amorphous InGaZnO4 (cooled at 3 K/ps), 96 O atoms, defect-free, quenched sample 1 by r²SCAN (remark: not checked against measurements; a learned potential made the glass) => standard deviation of per-atom O 1s binding-energy shifts in the initial-state approximation 0.35 eV, minimum minus mean O 1s binding energy in the initial-state approximation -0.92 eV, highest O 1s binding energy shift from the atoms' average in the initial-state approximation 0.87 eV
gas-phase ligand exchange WH2Cp2 + Zn(C2H5)2 → WH(C2H5)Cp2 + ZnH(C2H5) by transition-state theory with Eckart tunneling on PBE0-D3(BJ)//ωB97X-D3(BJ) (remark: not checked against measurements; part of the path wasn't followed, so the barrier may be higher) => log10 of the high-pressure-limit rate constant (cm³ molecule⁻¹ s⁻¹) at 100 °C -33.3, log10 of the high-pressure-limit rate constant (cm³ molecule⁻¹ s⁻¹) at 200 °C -29.7, log10 of the high-pressure-limit rate constant (cm³ molecule⁻¹ s⁻¹) at 300 °C -27.3, log10 of the high-pressure-limit rate constant (cm³ molecule⁻¹ s⁻¹) at 400 °C -25.6